A15 Nb3Au | DFT-r2SCAN | density ρ: 11.12 g/cm^3 | cohesive energy (E_coh): 5.81 eV/atom | Fermi-level density of states: 1.39 per eV per atom
AlGeSe in No. 166 | r2SCAN+rVV10 | density ρ: 4.08 g/cm^3 | cohesive energy (E_coh): 4.08 eV/atom
KHgCl3 in No. 123 | r2SCAN+rVV10 | density ρ: 4.37 g/cm^3 | energy relative to competing phases: 9 meV/atom | cohesive energy (E_coh): 2.57 eV/atom
LuCrFeSi2 in No. 129 | DFT-r2SCAN | density ρ: 7.27 g/cm^3 | cohesive energy (E_coh): 4.88 eV/atom | Fermi-level density of states: 0.33 per eV per atom
K2MnBH6 in No. 164 | DFT-r2SCAN | density ρ: 2.31 g/cm^3 | energy relative to competing phases: 223 meV/atom | cohesive energy (E_coh): 2.64 eV/atom
Pr2BeSiB6 in No. 38 | DFT-PBE | density ρ: 4.96 g/cm^3 | Fermi-level density of states: 0.11 per eV per atom
Cs2SnSiTe4 in No. 121 | r2SCAN+rVV10 | density ρ: 4.87 g/cm^3 | energy relative to competing phases: 44 meV/atom | cohesive energy (E_coh): 3.14 eV/atom
Pt8B in No. 225 | DFT-r2SCAN | density ρ: 19.80 g/cm^3 | energy relative to competing phases: 54 meV/atom | cohesive energy (E_coh): 5.78 eV/atom | Fermi-level density of states: 1.07 per eV per atom
K2UTcO6 in No. 225 | DFT-r2SCAN | density ρ: 6.17 g/cm^3 | cohesive energy (E_coh): 5.57 eV/atom
LuMn2O5 in Pbam | r2SCAN+U | density ρ: 7.10 g/cm^3 | energy relative to competing phases: -32 meV/atom [lab value: density 7.05 g/cm³ (X-ray)]
Ga2CrVO6 in No. 146 | DFT-PBE | density ρ: 5.55 g/cm^3 | energy relative to competing phases: 74 meV/atom | cohesive energy (E_coh): 5.25 eV/atom | Fermi-level density of states: 0.25 per eV per atom
IrPTe in Pmn21 | r2SCAN+D4 | density ρ: 10.18 g/cm^3 | energy relative to competing phases: 46 meV/atom
Ba2TiReO6 in No. 225 | DFT-r2SCAN | density ρ: 7.75 g/cm^3 | cohesive energy (E_coh): 6.21 eV/atom | Fermi-level density of states: 0.088 per eV per atom
tetragonal RbH2PO4 | DFT-r2SCAN | density ρ: 2.91 g/cm^3 | energy relative to competing phases: 10 meV/atom | cohesive energy (E_coh): 4.47 eV/atom [lab value: density 2.866 g/cm³ (tetragonal, 293 K)]
LiFeS2 in No. 33 | DFT-PBE | density ρ: 2.66 g/cm^3 | energy relative to competing phases: 85 meV/atom | cohesive energy (E_coh): 3.91 eV/atom
alpha-LaB3O6 | DFT-PBE | density ρ: 4.10 g/cm^3 | energy relative to competing phases: 3 meV/atom | cohesive energy (E_coh): 6.93 eV/atom [lab value: density 4.219 g/cm³ (single crystal, calculated from X-ray cell)]
Sm2Ni3Zn in No. 166 | DFT-PBE | density ρ: 8.86 g/cm^3 | energy relative to competing phases: 70 meV/atom | Fermi-level density of states: 0.79 per eV per atom
Cu2GaSe2I in Cmc21 | r2SCAN+rVV10 | density ρ: 5.77 g/cm^3 | cohesive energy (E_coh): 3.44 eV/atom
LiTaF6 in P42/m | DFT-r2SCAN | density ρ: 3.95 g/cm^3 | energy relative to competing phases: 53 meV/atom | cohesive energy (E_coh): 5.29 eV/atom
MnFeCo in No. 62 | DFT-r2SCAN | density ρ: 7.58 g/cm^3 | cohesive energy (E_coh): 4.20 eV/atom | Fermi-level density of states: 0.73 per eV per atom
Cs2Nb3O5Cl7 in No. 15 | r2SCAN+rVV10 | density ρ: 3.64 g/cm^3 | energy relative to competing phases: -24 meV/atom | cohesive energy (E_coh): 5.06 eV/atom
LaPdGe3 in No. 107 | DFT-r2SCAN | density ρ: 7.58 g/cm^3 | cohesive energy (E_coh): 4.64 eV/atom | Fermi-level density of states: 0.232 per eV per atom
Cs3K3Pd2Pt in No. 189 | DFT-PBE | density ρ: 4.28 g/cm^3 | energy relative to competing phases: 76 meV/atom | cohesive energy (E_coh): 1.93 eV/atom
RbVBr3 in No. 194 | r2SCAN+U | density ρ: 4.05 g/cm^3 | energy relative to competing phases: -34 meV/atom
Tl2PbSnS4 in No. 4 | r2SCAN+rVV10 | density ρ: 6.63 g/cm^3 | cohesive energy (E_coh): 3.48 eV/atom
Zn2C in No. 224 | DFT-r2SCAN | density ρ: 5.38 g/cm^3 | energy relative to competing phases: 556 meV/atom | cohesive energy (E_coh): 2.96 eV/atom
NiRe2O8 in No. 164 | r2SCAN+U | density ρ: 5.29 g/cm^3 | energy relative to competing phases: -117 meV/atom
NiCl3 in No. 43 | DFT-PBE | density ρ: 3.01 g/cm^3 | energy relative to competing phases: 7 meV/atom | cohesive energy (E_coh): 2.78 eV/atom
Sr2LuTaO6 in No. 14 | DFT-r2SCAN | density ρ: 7.67 g/cm^3 | energy relative to competing phases: 100 meV/atom | cohesive energy (E_coh): 6.67 eV/atom
RbCr3As3 in No. 11, non-spin-polarized | r2SCAN+rVV10 | density ρ: 5.11 g/cm^3 | cohesive energy (E_coh): 3.20 eV/atom | Fermi-level density of states: 0.279 per eV per atom
Cs8Cu7Cl16 in No. 71 | DFT-r2SCAN | density ρ: 3.25 g/cm^3 | energy relative to competing phases: 18 meV/atom | cohesive energy (E_coh): 3.22 eV/atom
KNb3O8 in No. 11 | r2SCAN+rVV10 | density ρ: 4.03 g/cm^3 | cohesive energy (E_coh): 6.54 eV/atom